{"formula": "CdPbBaO2Cl2", "sg": "Cm, monoclinic", "case": "at the lattice parameters of SrPbCdO2Cl2", "xc": "r2SCAN meta-GGA", "ε(0)": 11.3}
{"formula": "ordered AlP0.4As0.6", "sg": "I-4m2, tetragonal", "case": "-1% (110) biaxial strain", "xc": "DFT (PBEsol)", "ε(0)": 11.1}
{"formula": "GaInZnTe4", "sg": "I-4, tetragonal", "xc": "DFT (PBEsol)", "remark": "doubtful", "ε(0)": 14.0}
{"formula": "ZnMgNa2Cs2O4", "sg": "C2, monoclinic", "xc": "r2SCAN+D3(BJ)-ATM", "ε(0)": 10.4}
{"formula": "TaYO4", "sg": "I4_1/amd, tetragonal", "xc": "DFT (PBEsol)", "ε(0)": 12.3}
{"formula": "Li2KBN2", "sg": "I4/mmm, tetragonal", "xc": "DFT (PBEsol)", "ε(0)": 11.7}
{"formula": "In2CdS4", "sg": "I-42m, tetragonal", "case": "sheared by +4.5% between the [001] and [100] axes", "xc": "r2SCAN meta-GGA", "ε(0)": 9.1, "measured": "unstrained In2CdS4 (Fd-3m): static permittivity = 17"}
{"formula": "CsMg4PAs2", "sg": "P4/mmm", "xc": "r2SCAN+D3(BJ)", "ε(0)": 11.6}
{"formula": "Ba2TlIO6", "sg": "R-3", "xc": "r2SCAN+D3(BJ)", "ε(0)": 17.8}
{"formula": "baddeleyite-type TiO2", "sg": "P2_1/c, monoclinic", "case": "sheared by +1.5% between the [100] and [010] axes", "xc": "r2SCAN meta-GGA", "ε(0)": 26.3, "measured": "unstrained TiO2 (tetragonal): static permittivity = 100 (at 1 MHz)"}
{"formula": "CdCa2TeO6", "sg": "R3, rhombohedral", "xc": "r2SCAN+D3(BJ)-ATM", "ε(0)": 12.2}
{"formula": "MgSiAs2", "sg": "Pna2_1, orthorhombic", "xc": "DFT (PBEsol)", "ε(0)": 12.4}